Calculated properties

Si-N bond-breaking reaction in wet etching of silicon nitride by aqueous H₃PO₄ plus H₃O⁺ (cluster model Si(NH₂)₂(OH)-NHSiH₃), 3 extra explicit H2O, [preassociated etchant] = 1 M, associative mechanism / ωB97M-V/SMD//B3LYP-D4 (remark: this method missed its lab check; no saddle was found, so a constrained structure stands in for it) / electronic energy ΔE of transition state 4 (Si–N bond rupture) referenced to the free reactants -106.1 kJ/mol
substitutional Cl on the O site in amorphous In-Zn-O (In:Zn = 1:3), averaged over sites, Fermi level at EC, chemical potentials from ½Cl₂ and ½O₂ / HSE06 (remark: a learned potential made the glass; not checked against measurements; the sites that gave a value needn't be typical; some sites trap no further electrons; some of its traps are shallow in r2SCAN, and may ionise in a larger cell) / formation energy in charge state -1 4.16 eV
dissociative electron attachment to gas-phase ScI₂ yielding I⁻ and ScI / ωB97M-V//ωB97X-D3(BJ) (remark: not checked against measurements; a ground state's spin is unsure) / thermochemical onset at 0 K 0.73 eV
reaction Ti(N(CH3)2)2Cl* → Ti(N(CH3)2)Cl* + N(CH3)2* on Si-terminated C49-TiSi2(021) (axes a < c < b) / r2SCAN+rVV10//rev-vdW-DF2 (remark: the same calculation in rev-vdW-DF2 missed its lab check) / forward barrier Ea,fwd, referenced to the adsorbed reactant 0.10 eV
threefold-coordinated Si atom bonded to two Si and one O, close to the Al₂O₃/Si(001) interface, 0.6 Å into the Si from interface 1, the upper (001) face of Si against Al2O3, total charge 0, reaction: Si• + H2O → Si-OH + H / HSE06 (remark: one path at one site in one model; the released atom ends up bonded, not free; an end point may not be fully relaxed; the path dips below its start; not checked against measurements) / reaction energy -0.46 eV
Au on Se's site in free-standing monolayer 2H-WSe2 / HSE06 (remark: a lower bound, as the guest's own compounds aren't counted; not checked against measurements) / ΔEf, neutral charge state, W-rich, Au supplied by fcc Au 2.47 eV / ΔEf, neutral charge state, Se-rich, Au supplied by fcc Au 3.44 eV
Si (Fd-3m) with Sn on 0.781% of the Si sites (3.9×10²⁰ cm⁻³), periodic array of neutral dopants, at the undoped r2SCAN lattice, no spin-orbit coupling / LAK on r2SCAN geometries (remark: not checked against measurements) / calculated intrinsic band gap of the host material 1.136 eV / calculated lowest unoccupied minus highest occupied band energy in the doped supercell over the k-point set 1.111 eV
an isolated pair of neutral Al and As atoms, lowest electronic state found, relative to the separate atoms / scalar-relativistic CCSD(T) (remark: not checked against measurements) / energy relative to the separated atoms at R = 0.2 Å 8196.4 eV / energy relative to the separated atoms at R = 0.25 Å 5140.9 eV / energy relative to the separated atoms at R = 0.3 Å 3361.1 eV / energy relative to the separated atoms at R = 0.35 Å 2272.2 eV / energy relative to the separated atoms at R = 0.4 Å 1591.1 eV / energy relative to the separated atoms at R = 0.45 Å 1154.2 eV
Ta(NMe2)5 adsorbed on bare β-Ga2O3(010), intact molecule, surface coverage 0.73 nm^-2 / r2SCAN+rVV10 (remark: not checked against measurements; partly dissociated, with a bond stretched by over 18%; the surface is metastable, as it has a lower form; at best metastable, as a reacted form is lower in r2SCAN+rVV10) / binding energy to the surface (negative if bound) -3.50 eV
reaction Mo(C6H6)2* → Mo(cyclo[CCHCHCHCHCH])(C6H6)* + H* on Mo(110) precovered with 1.7 C6H6 per nm², simulation cell of 1.75 nm² in the surface plane / RPBE//rev-vdW-DF2 (remark: the reactant is unbound in this method, so this means little) / forward barrier Ea,fwd, referenced to the adsorbed reactant 0.71 eV
Ti_Al at the Σ3 (112)[11̄0] STGB in CsCl-type NiAl, 1 solute atom per 0.80 nm² / PBEsol (remark: not checked against measurements) / change in Griffith work of interfacial separation per solute atom (Rice-Wang, negative if embrittling), solute at the energetically preferred site on either fracture surface -0.05 eV
methylated a-SiO₂ representing SiOCH, with surface densities of 2.8 nm⁻² for Si-CH₃ and 1.4 nm⁻² for OH, reaction Ru(tmm)(CO)3 → Ru(tmm)(CO)2* + CO (Ru(tmm)(CO)3 = tricarbonyl(trimethylenemethane)ruthenium) at a full inhibitor layer of butyl(dimethylamino)dimethylsilane (bound by SiMe2(nBu)(NMe2) + H* → SiC6H15* + C2H7N; 0.7 per nm²), lateral cell area: 1.45 nm² / r2SCAN+rVV10 (remark: not checked against measurements; one patch of a glass that a learned potential made; the slab may have a lower form) / energy of the adsorbed products relative to the separated reactants 1.37 eV / reaction energy including product desorption, relative to the separated reactants 1.61 eV
diamond cubic Si (space group Fd-3m), vacancy of Si, charge -1, spin 1/2, about C2v symmetry, nucleus: Si with 3 Si at 2.35 to 2.40 Å, with the most spin, mean of 2 alike / r2SCAN on HSE06 geometries (remark: not the lowest state that a search found; the ground state is unsure; the isotropic part lacks core polarization) / ²⁹Si isotropic hyperfine coupling constant -373 MHz / anisotropic part b of the silicon-29 hyperfine interaction (where A∥ = a + 2b) -24.1 MHz
GaAs (space group F4̄3m), H interstitial at the As-core 90° Shockley partial dislocation, Burgers vector 1/6⟨112⟩, line along ⟨110⟩, glide plane (111), core structure: glide set, with the double-period reconstruction, one defect per 16.0 Å of line / HSE06 on r2SCAN geometries (remark: the same calculation in r2SCAN missed its lab check in Si; includes the potential of a charged line, which depends on the cell) / binding energy to the dislocation (positive = attractive) at a Fermi level 0.25 eV above the VBM 0.40 eV / binding energy to the dislocation (positive = attractive) at a Fermi level 1.11 eV above the VBM 2.02 eV
wurtzite AlN alloyed with Sr and Zr at 25% and 25% of the cation sites, respectively, unstressed, disorder represented by a single Al₂₄Sr₁₂Zr₁₂N₄₈ quasirandom cell / r²SCAN (remark: the same calculation in r2SCAN+rVV10 missed its lab check) / high-frequency dielectric constant perpendicular to the c axis 5.59 / ε∞ parallel to c 5.66
a free-standing (010) film of 6 cation layers cut from monoclinic (P21/c) HfO2, with 1 × (O replaced by 2 F) on each face per 26 Å² cell / r2SCAN+rVV10 (remark: not checked against measurements) / surface relaxation of the metal-layer spacing d_1,2 compared with the bulk crystal (first layer outermost, mean of both surfaces) -0.1 % / surface relaxation of the metal-layer spacing d_2,3 compared with the bulk crystal (first layer outermost, mean of both surfaces) 0.3 % / surface relaxation of the metal-layer spacing d_3,4 compared with the bulk crystal (first layer outermost, mean of both surfaces) -0.2 %
H + SiH₂I₂ → H₂ + SiHI₂ (abstraction, gas phase) / PW6B95-D3(BJ)//ωB97X-D3(BJ) (remark: the same calculation in ωB97M-V missed its lab check on activation energies) / enthalpy barrier at 298 K with respect to the free reactants on the doublet potential energy surface 0.7 kJ/mol
Pt(MeCp)Me3 adsorbed on bare cubic TaN(100), distorted, intact molecule, surface coverage 0.65 nm^-2 / vdW-DF2 (remark: the same calculation in r2SCAN+rVV10 missed its lab check; partly dissociated, with a bond stretched by over 18%; the thin slab distorts; the surface is metastable, as it has a lower form) / binding energy to the surface (negative if bound) -2.22 eV
gaseous HfFCl2⁺, singlet, cation of: dichlorofluorohafnium / ωB97X-D3(BJ) / harmonic vibrational wavenumber (mode 1 of 6, in increasing order) 88 cm⁻¹ / harmonic vibrational wavenumber (mode 2 of 6, in increasing order) 115 cm⁻¹ / harmonic vibrational wavenumber (mode 3 of 6, in increasing order) 158 cm⁻¹ / harmonic vibrational wavenumber (mode 4 of 6, in increasing order) 452 cm⁻¹ / harmonic vibrational wavenumber (mode 5 of 6, in increasing order) 456 cm⁻¹ / harmonic vibrational wavenumber (mode 6 of 6, in increasing order) 728 cm⁻¹
the reaction Ti(NH2)Cl4* → Ti(NH)Cl4* + H* on N/Ti-terminated TiN(100) / rev-vdW-DF2 (remark: this method puts whole depositions too far uphill) / surface reaction energy ΔE, each adsorbate in its own cell 0.88 eV
HfO₂ + 3.12 at.% Mg (cation basis), orthorhombic Pbca, antipolar, with 1.56% of O sites empty to balance the dopant charge, epitaxially strained to the (111) plane of the polar phase at -1% biaxial strain, in its own lowest-energy orientation, single Hf₃₁MgO₆₃ SQS / r2SCAN+rVV10 / effective coordination of Mg atoms 5.9 / mean bond length around Mg 2.118 Å / effective coordination of Hf atoms 6.8 / mean bond length around Hf 2.125 Å / effective coordination of O atoms 3.4 / mean bond length around O 2.124 Å
bare rutile-phase TiO₂(110) slab, etch step Br2(g) → Br (on 1 O) + Br (on 1 Ti) (Br2 breaking its Br-Br bond), lateral cell area of 1.15 nm² / r2SCAN+rVV10 (remark: sensitive to the slab's thickness) / zero-point correction to the activation barrier from the adsorbed state -0.02 eV / ZPE correction to the transition-state energy (vs. separated reactants) 0.00 eV / ΔZPE_ads (before reaction) 0.02 eV / zero-point correction to ΔEr, infinitely separated reactants to product 0.01 eV
isolated K⁰–Co⁰ atom pair, lowest-lying state found, classical elastic scattering, repulsive part of the interaction, K initially at rest, vs. Co lab kinetic energy / scalar-relativistic r2SCAN (remark: not checked against measurements) / −(1/N)(dE/dx)_n at E = 251 eV 358 eV Å² / −(1/N)(dE/dx)_n at E = 752 eV 649 eV Å² / −(1/N)(dE/dx)_n at E = 2507 eV 1170 eV Å² / −(1/N)(dE/dx)_n at E = 7522 eV 1690 eV Å²
otherwise H-covered Si(001)-2×1, reaction Ge2H6(g) → GeH3* + GeH3* (dissociative adsorption; GeH3 goes to the Si atom and GeH3 to the As atom) at the two atoms of one dimer (bare Si and bare As), 2.36 nm² cell / rev-vdW-DF2//r2SCAN+rVV10 (remark: not checked against measurements) / adsorption energy of the reactant before it reacts (negative values mean binding) -0.41 eV / energy of reaction, from isolated reactants to product -0.54 eV
reaction Ru(chd)(CO)* → Ru(chd)* + CO* on Ru(0001), chd: 1,3-cyclohexadiene / harmonic transition-state theory on RPBE//rev-vdW-DF2 / lg(k_fwd/s⁻¹) at 200 °C 13.0 / lg(k_fwd/s⁻¹) at 300 °C 13.1 / lg(k_fwd/s⁻¹) at 400 °C 13.1 / log10 kb (s⁻¹ per site, unit coverages) at 300 °C 4.5
amorphous InGaZnO₄ cooled from the melt at 270 K/ps, O atom (neighbours Ga at 1.93 Å (which has 6 O), Ga at 1.95 Å (5 O), In at 2.18 Å (5 O)), pristine, quenched model 1, 1 eV broadening, energies calibrated against the measured ZnO peak / r2SCAN with a full core hole (remark: not checked against measurements; a learned potential made the glass) / oxygen K-edge photoabsorption cross section at peak 1 of 3 0.79 Mb / cross section at the 2nd of 3 maxima in the O K-edge NEXAFS 0.90 Mb / O K-edge absorption cross section at the 3rd of 3 peaks 0.88 Mb
step WF₂* + H* → WF* + HF* on the Si-terminated (112) facet of the tetragonal phase of WSi₂ / harmonic transition-state theory on RPBE//rev-vdW-DF2 (remark: the saddle is only one stage's, and another may be higher; DFT didn't follow the whole path) / log10 of the site-normalized forward rate constant in s⁻¹ at unit coverages, 200 °C -0.2 / log10 of the site-normalized forward rate constant in s⁻¹ at unit coverages, 300 °C 2.1 / log10 of the site-normalized forward rate constant in s⁻¹ at unit coverages, 400 °C 3.7 / log10 kb (s⁻¹ per site, unit coverages) at 300 °C 6.7
gas-phase reaction Bi(OMe)3 → BiH(OMe)2 + HCHO / transition-state theory on CCSD(T)//PBE0-D3(BJ) (remark: not checked against measurements) / log10 k∞ (s⁻¹) at 200 °C -6.1 / log10 k∞ (s⁻¹) at 300 °C -2.7 / log10 k∞ (s⁻¹) at 400 °C -0.3
the reaction Al(C2H5)2(Cp)* → Al(C2H5)2* + (Cp)* on Al-terminated Al3Ti(110) / harmonic transition-state theory on rev-vdW-DF2 (remark: this method missed its lab check on barriers; the barrier may be far too high, as the path may not begin at the reactant's lowest pose; DFT didn't follow the whole path) / lg(k_fwd/s⁻¹) at 200 °C 7.8 / lg(k_fwd/s⁻¹) at 300 °C 8.8 / lg(k_fwd/s⁻¹) at 400 °C 9.5 / log10 kb (s⁻¹ per site, unit coverages) at 300 °C 3.6 / log10 of the reactive sticking probability at 300 °C -0.6
gas-phase reaction AlMeCl2(OMe2) → AlMeCl2 + Me2O / a collision-limit estimate on ωB97M(2)//PBE0-D3(BJ) (remark: not checked against measurements) / upper-limit estimate of log10(k∞ / s⁻¹) at T = 200 °C 5.2 / upper-limit estimate of log10(k∞ / s⁻¹) at T = 300 °C 7.4 / upper-limit estimate of log10(k∞ / s⁻¹) at T = 400 °C 8.9
layered hexagonal polymorph of GaN with its layers kept planar, coherent with the wurtzite (0001) plane under +3% biaxial strain / r2SCAN+rVV10 (remark: the same calculation in HSE06 missed its lab check) / calculated band gap 2.0 eV
polar orthorhombic Hf₀.₅Zr₀.₅O₂ (space group 29) with cation-site Sr at 6.25% and compensating O vacancies on 3.12% of the O sublattice, (001)-oriented film, ε = -2% (biaxial), one Hf₁₅Zr₁₅Sr₂O₆₂ special quasirandom structure, monodomain, x1 along the long cell axis, x3 along P referenced to fluorite / r2SCAN+rVV10 / unrelaxed-ion elastic constant C33 428 GPa